| Compound | Symmetry | Case | lab value | Theory | Remark | Result |
|---|---|---|---|---|---|---|
| NaBaTeF | P4/nmm | - | - | PET-MAD-S 1.6+D3(BJ) (machine-learned potential) | without LO-TO splitting | highest-frequency Γ mode without LO–TO splitting 294 cm-1 |
| tetragonal Ir2 Sc1 Ti1 | P4/mmm | in the unit cell of ScTiNi$_{2}$ | - | PBEsol | - | average nearest-neighbour interatomic distance 2.627 Å; average distance from the Ir site to its 13 nearest neighbors 2.789 Å |
| trigonal N1 Ta2 | P$\bar{3}$1m | uniaxial ε_[1$\bar{1}$00] = +2.4%, ε$_{⊥}$ = 0 | - | PET-MAD-S 1.6 (machine-learned potential) | - | strain energy per atom 8.700 meV/atom; uniaxial stress (+ tensile, − compressive) 8.505 GPa |
| rhombohedral Al4 Pt1 Ru3 | R$\bar{3}$m | - | - | TM | - | formation enthalpy -0.8 eV atom⁻¹ |
| rhombohedral As2 Se1 Te2 | R$\bar{3}$m | in the unit cell of Sc$_{2}$SeTe$_{2}$ | - | rVV10 | - | C$_{33}$ 35.94 GPa; C$_{44}$ 15.04 GPa; Poisson's ratio from the Hill-averaged bulk and shear moduli 0.252 |
| cubic Co1 Ga1 Ru1 Ta1 | F$\bar{4}$3m | - | - | LDA (VWN) | - | magnetic moment per atom 0.2 Bohr magnetons per atom |
| tetragonal Cd1 Ir1 Li2 | I4/mmm | - | - | r2SCAN | doubtful | average nearest-neighbour interatomic distance 2.726 Å; unit-cell edge length c 7.536 Å |
| monoclinic I1 Se2 | C2/m | - | - | LDA | - | formation enthalpy -0.2 eV atom⁻¹ |
| tetragonal C6 Si5 Ta1 | P$\bar{4}$m2 | - | - | PBEsol | - | formation enthalpy -0.1 eV atom⁻¹ |
| trigonal Fe1 I1 K1 O6 | P312 | at a pressure of 5 GPa | - | HSE06 | - | volume per atom 13 Å³/atom |
| monoclinic Al3 In1 La4 Zn4 | Pm | - | - | r2SCAN | - | d$_{min}$(In–first shell) 2.739 Å; longest In–X distance (X = first-shell neighbor) 3.499 Å |
| tetragonal Ru1 Si1 | P4/nmm | - | Ru1 Si1 (phase not stated): formation enthalpy -84.5 kJ/mol (298 K) | PBEsol | - | formation enthalpy -0.5 eV atom⁻¹ |
| tetragonal Bi5 Ge1 S4 | I4/m | - | - | r²SCAN-L | doubtful: it includes the strain energy of another functional's geometry | formation enthalpy -0.1 eV atom⁻¹ |
| trigonal Ag2 Bi1 In5 Ni2 | P3m1 | +1.5% biaxial strain parallel to (0001) | - | r²SCAN+rVV10 | doubtful | density of states within about 0.2 eV of the Fermi energy 0.424 states/eV per atom |
| trirutile-type Li$_{2}$TiF$_{6}$ | - | at a pressure of 3 GPa | - | M08-HX | - | calculated E$_{gap}$ 10.8 eV |
| monoclinic Cu1 Pd1 Rh6 | C2 | - | - | OFR2 | doubtful: it includes the strain energy of another functional's geometry | configurational energy relative to the ordered C2/m structure containing 50% unlike pairs -0.202 meV/atom |